First-principles data

| Formula | System | Theory | Remark | Result |
|---|---|---|---|---|
| Al(100) slab, initially bare, with Cl surface coverage of 18.9 atoms per square nanometre | lateral cell area of 1.27 nm² | r2SCAN+rVV10 | a rebuilt layer, which a real surface needn't reach; this method missed its lab check on level shifts | φ 5.47 eV; Δφ vs. the unmodified surface 1.05 eV |
| amorphous In-Ga-O (In:Ga = 2:1) containing one interstitial O$_2$ molecule | Fermi energy at the conduction band edge, relative to gaseous O$_2$ | DD-PBE0 | a learned potential made the glass; not checked against measurements, and a related check on crystals missed; without dispersion | SD of E$_f$ over sites next to voids (q = 0) 0.62 eV; SD of E$_f$ over sites next to voids (q = -1) 0.46 eV; SD of E$_f$ over sites next to voids (q = -2) 0.65 eV |
| a-MoO$_3$ surface (4.1 OH nm⁻²) representing the native oxide of molybdenum | reaction O-H* + MoCl5 → O-MoCl4* + HCl at a full inhibitor layer of aniline (bound by aniline + OH* → C6H6N* + H2O; 2.7 per nm²), less one molecule per cell,, lateral cell area: 1.46 nm² | optB88-vdW//r2SCAN+rVV10 | not checked against measurements; from a constrained structure, not a true saddle; one patch of a glass that a learned potential made; the constraint may raise the top | transition-state energy relative to the separated reactants -0.84 eV; E$_a$ from the adsorbed state 1.07 eV; ΔE$_{TS}$ = E$_{TS}$(with inhibitor) − E$_{TS}$(without inhibitor), best site on each surface -0.40 eV |
| CH$_3$NCH$_2$* on W(110) | - | detailed balance with unit sticking on rev-vdW-DF2 | this method missed its lab check on binding energies | common logarithm of the desorption rate coefficient k$_{des}$ in s⁻¹ at 200 °C -11.9; common logarithm of the desorption rate coefficient k$_{des}$ in s⁻¹ at 300 °C -6.8; common logarithm of the desorption rate coefficient k$_{des}$ in s⁻¹ at 400 °C -3.1 |
| defect complex of Cu_Ga and H near the interface of amorphous Al$_2$O$_3$ on amorphous InGaZnO$_4$ | at a depth of 1.9 Å in amorphous InGaZnO$_4$ from interface 1 | HISS | one site in one model; the glass itself may hold the carrier; the same calculation in HSE06 missed its lab check | thermodynamic transition level ε(0/-1) relative to the valence band maximum of amorphous InGaZnO$_4$ 3.47 eV |
| Ru(0001) (clean surface) | reaction HfCl4 → HfCl3* + Cl* at a full inhibitor layer of benzaldehyde (bound by benzaldehyde → C7H5O* + ½ H2; 2.5 per nm²), less one molecule per cell,, cell footprint 1.57 nm², gas pressure set to 10 Pa | transition-state theory on r2SCAN+rVV10 | not checked against measurements; an unconfirmed saddle; other bonds change too; the inhibitors move aside, over an unknown barrier; the product can fall back, so it assumes a further step that takes 1 s; with estimated vibrations | common logarithm of the net per-site reaction rate in s⁻¹ at 150 °C, competition from other reactions ignored 1.6; common logarithm of the net per-site reaction rate in s⁻¹ at 250 °C, competition from other reactions ignored 1.9; common logarithm of the net per-site reaction rate in s⁻¹ at 350 °C, competition from other reactions ignored 0.8 |
| gas-phase electron-impact dissociative ionization e + POI → PI⁺ + O + 2e | - | B2GP-PLYP-D3(BJ)//ωB97X-D3(BJ) | not checked against measurements | minimum energy thermochemically required for the reaction at 0 K 14.78 eV |
| electron-attachment-induced SH loss from gas-phase Sb(SH)$_2$ giving Sb(SH)⁻ | - | CCSD(T)//ωB97X-D3(BJ) | not checked against measurements | minimum energy thermochemically required for the reaction at 0 K 0.96 eV |
| the aqueous cleavage of the Si-O bond of Si(OSiH3)2(OH)-OSiH3 (a cluster model of SiO2) by water (helped by ethylenediamine) | 3 further explicit waters, etchant at 1 mol/L, associative path | ωB97M-V/C-PCM//B3LYP-D4 | this method missed its lab check; in ωB97M-V/SMD it lies below a neighboring minimum, so is no barrier from that side | ΔG‡(TS2, H transfer) measured from the separated reactants at 25 °C 34.0 kJ mol⁻¹ |
| (31$\bar{4}$0)-plane 180° domain wall of wz-GaN | IDB*, kink density 1 per 3.5 cells, wall displacement via kink migration, ε$_{xx}$ = ε$_{yy}$ = +3% with z along the polar axis | r2SCAN+rVV10 | - | mean bond distance around Ga atoms in the domain interior 1.974 Å; ⟨d(Ga)⟩ at the DW 1.971 Å; Ga mean bond length (moving domain wall, transition state) 1.977 Å |
| Mn-doped m-HfO$_2$ (P21/c), 9.38 cat% Mn, with 4.69% compensating O vacancies | cell and ions relaxed to zero stress, single Hf$_{29}$Mn$_3$O$_{61}$ SQS cell | GGA-PBEsol | not checked against measurements; the polar phase is strongly distorted | ΔE vs. Pca2_1 -44.3 meV per formula unit |
| C (interstitial) at a grain boundary in RuAl (CsCl prototype, symmetric tilt, Σ5 (310)[001]) | 1.18 solute atoms/nm² | PBEsol + Landauer transport | the same calculation in r2SCAN missed its lab check on pure metals' clean boundaries; may not be converged | increase in resistance-area product over the clean boundary -0.3 fΩ m²; ASR (area-specific resistance) 1.95 fΩ m²; ⟨R⟩, average electron reflection probability 71.9 %; G/A (Landauer) 0.3689 ×10¹⁵ S/m² |